First-principles data

According to r2SCAN+D3(BJ), Mo₂ZrHfN₄ [P3m1] has a density of states within about 0.2 eV of the Fermi energy of 0.414 states/eV per atom.

At the PBEsol level, HgZnCd₄Se₆ [P1] (remark: doubtful: the gap is so narrow that the bands may be inverted) shows a m_h* (harmonic average over directions) of 0.084 m₀.

According to LDA, GaInSSe [Pmn2₁] (under biaxial strain of -1% in the (001) plane) (remark: doubtful: it relaxed to a cell whose proportions differ from the given one's by over 8%) has a mean atomic volume of 21.7 Å^3/atom.

According to r2SCAN, MgRb₂IBr₃ [Immm] has an electron effective mass m* of 0.38 m₀.

At the HSE06 level, H₄MnO₂Cl₂ [C2/m] (-3% uniaxial strain parallel to [001]) (remark: not the ground state) shows a calculated bandgap energy of 4.91 eV.

At the PBEsol level, SnCu₂Te₃ [Cmc2₁] (under biaxial strain of +2% in the (001) plane) shows a mean atomic volume of 28.7 Å^3/atom.

At the PET-OMat-S (machine-learned potential) level, Zn₃Ni₂Ba [Cmcm] (+2.25% [001]/[010] shear strain) shows a strain energy per atom of 1.232 meV atom⁻¹ and a shear stress τ of 0.962 GPa.

At the HSE06 level, Mg2HgZnS4 [R3m] shows a ρ_calc of 4.038 g cm⁻³, a mean distance to the closest neighbouring atom of 2.427 Å, a cell length a of 4.008 Å, a c-axis lattice parameter of 39.27 Å and a Mg-site bond length averaged over the 4 nearest neighbours of 2.448 Å.

According to HSE06, W2Mo5Co [Pmmm] has a calculated bandgap energy of 0.00 eV.

At the PBEsol level, Sn₂AuNi₃ [P6/mmm] shows a ΔE_f of -0.15 eV/atom.

According to r2SCAN, Sn₃Hg₃Se₄Te₂ [C2/m] has a ρ_calc of 7.835 g cm⁻³, a mean distance to the closest neighbouring atom of 2.912 Å, a cell length a of 13.19 Å, a b-axis lattice constant of 6.067 Å, a c-axis lattice parameter of 8.462 Å and a lattice parameter β (conventional cell) of 106.8 °.

At the PET-MAD-S 1.6 (machine-learned potential) level, Al₅AuMoTa [Pmm2] shows a K_0 of 140 GPa.